Calculations on BaIr2As2 [I4/mmm] with rev-vdW-DF2 yield a DOS within ~0.2 eV of E_F of 0.539 states/eV per atom, an isotropic shear modulus μ (Hill approximation) of 40.40 GPa, a VRH Young's modulus of 105.5 GPa, a c11 of 181.4 GPa, a c12 of 79.38 GPa and a c13 of 59.18 GPa. With rSCAN, we obtain for La2YO3 [P-3m1] (+2.4% biaxial strain parallel to (0001)) a DOS within ~0.2 eV of E_F of 0.412 states/eV per atom, an energy difference ΔE with respect to the unstrained lattice of 9.362 meV atom⁻¹ and a mean in-plane stress σ_∥ (positive = tensile) of 4.270 GPa. Calculations on ScMo5 [C2/m] with LDA yield a DOS within ~0.2 eV of E_F of 0.699 states/eV per atom. Calculations on Hf2SiO [P63/mmc] (+0.5% biaxial strain parallel to (0001)) with WC yield a DOS within ~0.2 eV of E_F of 0.295 states/eV per atom.